Computed values

ZrHf2C2N in P3m1, on the lattice of TiHf2C2N
functional: DFT-PBEsol
density of states within about 0.2 eV of the Fermi level: 0.162 states/eV per atom
Drude plasma energy (mean over directions): 5.650 eV
Drude plasma energy (in the basal plane): 6.022 eV
Drude plasma energy (along c): 4.822 eV
resistivity times mean free path, ρλ (mean over directions): 14.31 10⁻¹⁶ Ω m²
resistivity times mean free path, ρλ (in the basal plane): 12.60 10⁻¹⁶ Ω m²

SnSi2 in I-4m2, -1.6% biaxial strain in the (110) plane
functional: GFN1-xTB (tight binding)
volume: 24.8 Å³/atom

L12 ScPd₃
functional: DFT (LDA)
density of states within about 0.2 eV of the Fermi level: 0.712 states/eV per atom
mean Fermi velocity: 3.595 10⁵ m/s
shear modulus (Hill average): 77.68 GPa
Young's modulus (Hill average): 205.0 GPa
elastic constant C11: 255.1 GPa
elastic constant C12: 156.1 GPa

BeCd₄Zn₃Te₈ in No. 6
functional: PET-MAD-S 1.6 (machine-learned potential)
shear modulus (Hill average): 17.48 GPa
Young's modulus (Hill average): 46.13 GPa

Mg4CuO5 in I4/mmm, -2% biaxial strain in the (001) plane
functional: DFT-PBEsol
density of states within about 0.2 eV of the Fermi level: 0.289 states/eV per atom
energy relative to the unstrained cell: 7.656 meV/atom
mean in-plane stress, positive in tension: -6.794 GPa

beta-cristobalite silica in No. 227
functional: WC
remark: doubtful
hole mass (harmonic mean over directions): 1.554 m_e

Hf₃Zr₄C₂N₅ in No. 107, (001) plane strained biaxially by +1.6%
functional: DFT-PBEsol
volume: 12.2 Å³/atom

TbTe₂ in No. 129, (001) plane strained biaxially by +2.25%
functional: DFT-PBEsol
strain normal to the (001) plane: -1.434 %

SbTaS₄ in No. 187
functional: rVV10
elastic constant C33: 47.06 GPa
elastic constant C44: 4.43 GPa

SnSi₅Ge₆ in No. 25
functional: GFN1-xTB (tight binding)
remark: without LO-TO splitting
highest zone-center phonon frequency: 346 cm-1

TiPtSi in No. 62
functional: SevenNet-l3i5 (machine-learned potential)
volume: 15.0 Å³/atom

Cs₃CoBr₅ in No. 140, (001) plane strained biaxially by +2%
functional: DFT-HSE06
calculated band gap: 4.21 eV

NbSeS in P-6m2
functional: optB86b-vdW
remark: doubtful
density of states within about 0.4 eV of the Fermi level: 0.701 states/eV per atom

RuIr in P4/mmm, +1.5% biaxial strain in the (001) plane
functional: MACE-MPA-0 (machine-learned potential)
lowest optical phonon at the zone centre (negative if imaginary): 126.9 cm⁻¹

zinc-blende BP in F-43m, +3% uniaxial strain along [111]
functional: DFT-r2SCAN
energy relative to the unstrained cell: 13.26 meV/atom
uniaxial stress, positive in tension: 11.86 GPa

TiMoCoAl in No. 216
functional: PET-OMat-S (machine-learned potential)
bulk modulus: 155 GPa

ordered Si₀.₅Ge₀.₅ in No. 45, (001) plane strained biaxially by +1.2%
functional: GFN1-xTB (tight binding)
volume: 21.7 Å³/atom

Pd₂NCl in No. 77
functional: DFT-PBE
lattice constant a: 7.235 Å
lattice constant c: 6.068 Å
density: 5.486 g/cm³
mean distance to the nearest neighbour: 1.991 Å

Ag3AsO4 in P-43n, on the lattice of Ag3PO4
functional: DFT-PBEsol
remark: doubtful
density of states within about 0.4 eV of the Fermi level: 0.113 states/eV per atom

Fe₂Ni in No. 12, (001) in-plane biaxial strain of +1%, no out-of-plane cell relaxation
functional: DFT-PBEsol
density of states within about 0.2 eV of the Fermi level: 0.924 states/eV per atom
spin polarisation near the Fermi level: -20.40 %
largest spin moment on one atom: 2.515 μB
energy relative to the unstrained cell: 2.581 meV/atom
mean in-plane stress, positive in tension: 3.663 GPa

GaScO₃ in No. 12
functional: MACE-MPA-0+D3(BJ) (machine-learned potential)
lowest optical phonon at the zone centre (negative if imaginary): 83.14 cm⁻¹

Cs2AlGaS4 in C2, -1.2% biaxial strain in the (001) plane
functional: GW (G0W0 from PBEsol)
calculated band gap: 5.00 eV

Pb₄ZnSe₅ in No. 139
functional: DFT-PBEsol
formation energy: -0.46 eV/atom

MgZn₂Te₃ in No. 44, (001) plane strained biaxially by +1%
functional: PET-OMAD-S (machine-learned potential)
energy relative to the unstrained cell: 0.940 meV/atom
mean in-plane stress, positive in tension: 0.505 GPa